RPBE//r2SCAN+rVV10 predicts that the reaction GeH2(g) + H* → GeH3* (insertion in a surface bond) at a surface Si atom that is rebonded to a step on H-covered Si(001)-2×1 with rebonded SB steps (4.73 nm² cell) (remark: not checked against measurements) has an adsorption energy prior to reaction, negative for binding of -0.38 eV and an E<sub>rxn</sub> (product vs. separated reactants) of -1.67 eV.
ωB97M-V//r2SCAN+rVV10 predicts that the etch step (*O)3Si(OH) + HF(g) → (*O)2SiF(OH) + *OH (HF breaking the Si-O back bond, with a neighbouring group of the surface as the proton's relay) on a-SiO<sub>2</sub>, surface OH number density = 4.1 per nm² (at a site where one Si atom starts bonded to O at 1.60, O at 1.63, O at 1.64, O at 1.64 Å, 1.45 nm² cell) (remark: not checked against measurements; one patch of a glass that a learned potential made; one site of one small amorphous model; the surface is metastable, as it has a lower form) has a pre-reaction adsorption energy, negative for a bound state of -0.59 eV.